DFT results

1. AlGa2N3 [Imm2]: DFT-PBE shear modulus (Hill average) 108.2 GPa, Young's modulus (Hill average) 270.0 GPa